{"compound": "CdZn(SCN)4", "space_group": "I-4", "method": "DD-r²SCANH with spin-orbit coupling", "smallest vertical gap relative to the band gap Eg, both from DD-r2SCANH [eV]": 0.17}
{"compound": "Li2BaSnS4", "space_group": "I-42m, no. 121", "method": "DD-r²SCANH with spin-orbit coupling", "smallest vertical gap relative to the band gap Eg, both from DD-r2SCANH [eV]": 0.00}
{"compound": "SrLaBr5", "space_group": "P21/c", "method": "DD-r²SCANH with spin-orbit coupling", "smallest vertical gap relative to the band gap Eg, both from DD-r2SCANH [eV]": 0.18}
{"compound": "KNbCl6", "space_group": "F-43m, no. 216", "method": "DD-r²SCANH with spin-orbit coupling", "smallest vertical gap relative to the band gap Eg, both from DD-r2SCANH [eV]": 0.00}
{"compound": "Cu3Ga3SiSe8", "space_group": "P-4, no. 81", "method": "DD-r²SCANH with spin-orbit coupling", "smallest vertical gap relative to the band gap Eg, both from DD-r2SCANH [eV]": 0.00}
{"compound": "Cs2PoO3", "space_group": "P21/c", "method": "DD-r²SCANH with spin-orbit coupling", "smallest vertical gap relative to the band gap Eg, both from DD-r2SCANH [eV]": 0.00}
{"compound": "Ge3F8", "space_group": "C2/m, no. 12", "method": "DD-r²SCANH with spin-orbit coupling", "smallest vertical gap relative to the band gap Eg, both from DD-r2SCANH [eV]": 0.01}
{"compound": "Cs2CaF4", "space_group": "I4/mmm, no. 139", "method": "DD-r²SCANH with spin-orbit coupling", "smallest vertical gap relative to the band gap Eg, both from DD-r2SCANH [eV]": 0.14}